{"compound": "LuBeAlO4", "space_group": "Pnma", "method": "PBEsol", "magnetic moment [μB/atom]": 0.0}
{"compound": "CdZn4Te5", "space_group": "P3m1, No. 156", "method": "r2SCAN+rVV10", "magnetic moment [μB/atom]": 0.0}
{"compound": "GeSiS3", "space_group": "P21, No. 4", "method": "r2SCAN+rVV10", "magnetic moment [μB/atom]": 0.0}
{"compound": "Ti7Pt8ZnSi8", "space_group": "F-43m, No. 216", "method": "r2SCAN", "magnetic moment [μB/atom]": 0.0}
{"compound": "Ti2GeN4", "space_group": "Fd-3m, No. 227", "method": "r2SCAN", "magnetic moment [μB/atom]": 0.0}
{"compound": "Mg4CdTe5", "space_group": "I4/m, No. 87", "method": "HSE06+D3", "magnetic moment [μB/atom]": 0.0}
{"compound": "Li8Cd4InSn2SbTe16", "space_group": "P-4m2, No. 115", "method": "r2SCAN+rVV10", "magnetic moment [μB/atom]": 0.0}
{"compound": "Zr6Ru6OsAl", "space_group": "R-3, No. 148", "method": "r2SCAN", "magnetic moment [μB/atom]": 0.0}
{"compound": "Mg8MoCd8Sn15As32", "space_group": "P-4, No. 81", "method": "r2SCAN+rVV10", "remark": "the magnetic order is undecided", "magnetic moment [μB/atom]": 0.0}
{"compound": "Sr5Cd12SnAs12", "space_group": "P-31m, No. 162", "method": "r2SCAN+rVV10", "magnetic moment [μB/atom]": 0.0}
{"compound": "Na2Sr3(O2)4", "space_group": "P-1, No. 2", "method": "HSE06", "magnetic moment [μB/atom]": 0.0}
{"compound": "SrPtSi4O10", "space_group": "P4/ncc, No. 130", "method": "HSE06", "magnetic moment [μB/atom]": 0.0}
{"compound": "Sn5Se4", "space_group": "P21/c, No. 14", "method": "r2SCAN+rVV10", "magnetic moment [μB/atom]": 0.0}
{"compound": "HfRuTe4", "space_group": "Pnma", "method": "r2SCAN+rVV10", "magnetic moment [μB/atom]": 0.0}
{"compound": "MnAuBi4", "space_group": "P21/c, No. 14", "method": "r2SCAN", "remark": "the magnetic order is undecided", "magnetic moment [μB/atom]": 0.6}
{"compound": "Ga2Ti49O25", "space_group": "P3m1, No. 156", "method": "r2SCAN", "magnetic moment [μB/atom]": 0.0}
{"compound": "Bi2Ti5Sn17O48", "space_group": "C2/m, No. 12", "method": "r2SCANh", "magnetic moment [μB/atom]": 0.0}
{"compound": "Al2Cr2Te5", "space_group": "P63/mmc, No. 194", "method": "r2SCAN+rVV10", "remark": "the magnetic order is undecided", "magnetic moment [μB/atom]": 0.0}
{"compound": "La2CuO2(O2)2", "space_group": "P-1, No. 2", "method": "r2SCAN+U+rVV10", "magnetic moment [μB/atom]": 0.0}
{"compound": "Ti3CN2", "space_group": "I4/mmm, No. 139", "method": "r2SCAN", "magnetic moment [μB/atom]": 0.0}
{"compound": "CaHgSn", "space_group": "P63mc, No. 186", "method": "r2SCAN", "magnetic moment [μB/atom]": 0.0}
{"compound": "scandium carbodiimide", "space_group": "P63/mcm, No. 193", "method": "r2SCAN", "magnetic moment [μB/atom]": 0.0}
{"compound": "Y3Pd12Bi", "space_group": "P4/mmm, No. 123", "method": "r2SCAN", "magnetic moment [μB/atom]": 0.0}
{"compound": "LuHf2ZrN5", "space_group": "Cmcm, No. 63", "method": "r2SCAN", "magnetic moment [μB/atom]": 0.0}